freestanding Hf0.5Zr0.5O2 membrane with (110) faces and 6 cation layers, derived from the tetragonal P42/nmc polymorph, Miller indices referred to a 3.6 × 3.6 × 5.2 Å cell, alternating Hf and Zr planes, 3 H2O adsorbed per 26 Å² cell on each surface by one-shot HSE06 on r2SCAN+rVV10 orbitals and geometries (remark: the same calculation in r2SCAN+rVV10 missed its lab check) -> surface formation energy (mean of both faces, relative to the crystal and free H2O at 0 K) -0.38 J/m^2, mean H2O uptake energy per molecule, relative to the adsorbate-free film (negative if downhill) -1.195 eV
freestanding ZrO2 membrane with (110) faces and 6 cation layers, derived from the tetragonal P42/nmc polymorph, top and bottom surfaces each with 4 H2O added per 26 Å², Miller indices of the 3.6 × 3.6 × 5.2 Å cell by one-shot HSE06 on r2SCAN+rVV10 orbitals and geometries (remark: the same calculation in r2SCAN+rVV10 missed its lab check) -> surface formation energy (mean of both faces, relative to the crystal and free H2O at 0 K) -0.76 J/m^2, mean H2O uptake energy per molecule, relative to the adsorbate-free film (negative if downhill) -1.048 eV
freestanding HfO2 membrane with (112) faces and 8 cation layers, derived from the tetragonal P42/nmc polymorph, top and bottom surfaces each with 1 HF added per 36 Å², Miller indices of the 3.6 × 3.6 × 5.2 Å cell by HSE06 on r2SCAN+rVV10 geometries (remark: not checked against measurements; it may have no barrier to the lower form; only metastable) -> surface formation energy (mean of both faces, relative to the crystal and free HF at 0 K) 0.34 J/m^2, relative energy (references: bulk monoclinic P21/c and free HF, 0 K) 252.0 meV per cation, mean HF uptake energy per molecule, relative to the adsorbate-free film (negative if downhill) -3.052 eV
freestanding (001) film of orthorhombic TiO2 (brookite, space group Pbca) with a thickness of 6 cation layers, top and bottom surfaces each with 5 HF added per 50 Å², Miller indices of the 9.2 × 5.4 × 5.1 Å cell by r2SCAN on r2SCAN+rVV10 geometries (remark: not checked against measurements) -> surface formation energy (mean of both faces, relative to the crystal and free HF at 0 K) -1.16 J/m^2, mean HF uptake energy per molecule, relative to the adsorbate-free film (negative if downhill) -1.436 eV